{"formula": "amorphous InGaZnO4 of low density (5.53 g/cm³)", "case": "In atom (bonded to 5 O; 3.95 Å from the defect) at interstitial H (charge +1; as a hydroxyl; nearest metals Ga at 2.3 Å, Ga at 2.3 Å, Zn at 2.5 Å, In at 2.9 Å and In at 3.0 Å)", "xc": "LAK on r2SCAN geometries", "remark": "such values missed their lab check, which had only other elements; a learned potential made the glass; includes a lasting rearrangement of the glass", "¹¹⁵In C_Q [MHz]": 134}
{"formula": "amorphous indium gallium zinc oxide with an atomic ratio of In:Ga:Zn = 2:1:1", "case": "In atom (bonded to 6 O; 3.87 Å from the defect) at an O vacancy holding one H (charge -1; as H on metal; the missing O was bonded to 2 In and 1 Ga; nearest metals Ga at 1.5 Å, In at 1.7 Å, In at 2.3 Å, Ga at 3.8 Å and In at 3.9 Å)", "xc": "LAK on r2SCAN geometries", "remark": "such values missed their lab check, which had only other elements; a learned potential made the glass; metals trap two of the electrons, and in HSE06 such forms are almost never as stable as charge +1", "¹¹⁵In C_Q [MHz]": 136}
{"formula": "amorphous indium gallium oxide with an atomic In:Ga ratio of 3:1", "case": "In atom (bonded to 6 O; 3.63 Å from the defect) at an O vacancy (charge +2; the missing O was bonded to 2 In and 1 Ga; nearest metals In at 2.5 Å, In at 2.6 Å, Ga at 2.9 Å, Ga at 3.1 Å and In at 3.5 Å)", "xc": "LAK on r2SCAN geometries", "remark": "such values missed their lab check, which had only other elements; a learned potential made the glass", "¹¹⁵In C_Q [MHz]": 199}
{"formula": "amorphous indium gallium zinc oxide with an atomic ratio of In:Ga:Zn = 5:1:6", "case": "In atom (bonded to 6 O at 2.04 to 2.57 Å), non-defective cell, melt-quench realization 4", "xc": "HSE06 on r2SCAN geometries", "remark": "such values missed their lab check, which had only other elements; a learned potential made the glass", "¹¹⁵In C_Q [MHz]": -390}